Calculated properties

We ran GGA-PBEsol on the band of the rock of CH3 bonded to Si (mixed with the antisymmetric Si-C stretch of CH3 bonded to Si; the 3rd highest in wavenumber of 3 such; 2 modes per cell) at the reacting site before the step O-SiMe3* + ZrCl4 → O-ZrCl3* + SiMe3Cl (earlier: SiMe3(NMe2) binds at O-H and loses NMe2 as HNMe2) on (101)-oriented alpha-cristobalite SiO<sub>2</sub> with 4.9 Q3 Si-OH surface sites per nm² (cell area 1.6 nm²) (remark: not checked against measurements; less sure, as it couples to atoms that were held; rough, from few k-points) and found that its in-plane infrared intensity I<sub>x</sub> + I<sub>y</sub> per cell is 33 km/mol. We ran r²SCAN+rVV10 on the band of the Mo-C stretch of CH3 bonded to In and Mo (one mode per cell) at the reacting site after the step InMe3 → InMe2* + Me* on clean Mo(110) surface (cell area 1.1 nm²) (remark: not checked against measurements; the product may have lower forms) and found that its I<sub>IR</sub> per cell (E ⊥ surface) is 5.5 km/mol. We ran GGA-PBEsol on the band of the antisymmetric deformation of CH3 bonded to Si (6 modes per cell) at the reacting site after the step O-H* + SiMe3(NMe2) → O-SiMe3* + HNMe2 on GaAs(110) passivated with one OH group on every outermost Ga and one H atom on every outermost As (cell area 1.4 nm²) (remark: not checked against measurements; the product may have lower forms) and found that its I<sub>IR</sub> per cell (E ⊥ surface) is 9.3 km/mol. We ran GGA-PBEsol on the band of the Mo-O stretch of O bonded to Mo (the higher in wavenumber of 2 such; one mode per cell) at the reacting site after the step O-H* + MoOCl4 → O-MoOCl3* + HCl on HfO<sub>2</sub>(-111) (monoclinic, hydroxylated, terminal OH 2.3/nm², bridging OH 2.3/nm²) (cell area 1.3 nm²) (remark: not checked against measurements; other bonds also changed, which the equation doesn't show; the product may have lower forms) and found that its I<sub>IR</sub> per cell (E ⊥ surface) is 71 km/mol. When the band of the symmetric Ru-Si stretch of SiH bonded to three Ru (one mode per cell) at the reacting site before the step SiH2* → SiH* + H* (earlier: SiH4 dissociates at its bond to H, then the fragment gives H to the face) on clean Ru(0001) surface (cell area 1.0 nm²) is calculated with r²SCAN+rVV10 (remark: not checked against measurements; one H had left the Si atom beforehand, which the equation doesn't show), the I<sub>IR</sub> per cell (E ⊥ surface) is 2.8 km/mol. When the band of the scissor of BH2 bonded to two Ge (one mode per cell) at the reacting site after the step BH3(g) + H* → BH2* + H2(g) (at a surface Ge atom next to Ge) on H-covered Si(001)-2×1 (2.4 nm² cell) is calculated with rev-vdW-DF2 (remark: not checked against measurements; the product may have lower forms), the I<sub>IR</sub> per cell (E ⊥ surface) is 10 km/mol. We ran rev-vdW-DF2 on the band of the rock of NH2 bonded to Al and Hf (one mode per cell) at the reacting site after the step N-H* + HfCl4 → N-HfCl3* + HCl on AlN(10-10) passivated with one NH<sub>2</sub> group on every outermost Al and one H atom on every outermost N (cell area 0.9 nm²) (remark: not checked against measurements; the product may have lower forms; less sure, as it couples to atoms that were held) and found that its I<sub>IR</sub> per cell (E ⊥ surface) is 0.0 km/mol. We ran GGA-PBEsol on the band of the O-H stretch of OH bonded to two Zn (one mode per cell) at the reacting site before the step O-H* + O-ZnEt* → (O)2Zn* + C2H6 (earlier: ZnEt2 binds at O-H and loses Et as C2H6) on InGaZnO<sub>4</sub> (amorphous, surface OH: 6.9 nm⁻²) (cell area 1.2 nm²) (remark: not checked against measurements; one small patch, and a learned potential made the glass; rough, from few k-points) and found that its in-plane infrared intensity I<sub>x</sub> + I<sub>y</sub> per cell is 84 km/mol.